[r²SCAN] L10 MgIn: r2SCAN superconducting coherence length in the clean limit = 2058 nm, defect-free London length λL with the r2SCAN functional = 25 nm, r2SCAN-calculated λ × mean-squared phonon energy = 98 meV², logarithmic moment ω_log of the Eliashberg spectral function at the r2SCAN level = 10.7 meV
[r²SCAN] intermetallic Li7Tl (Fm-3m): r2SCAN superconducting coherence length in the clean limit = 833 nm, defect-free London length λL with the r2SCAN functional = 48 nm, r2SCAN-calculated λ × mean-squared phonon energy = 234 meV², logarithmic moment ω_log of the Eliashberg spectral function at the r2SCAN level = 11.6 meV, thermodynamic critical field Hc at 0 K = 6 mT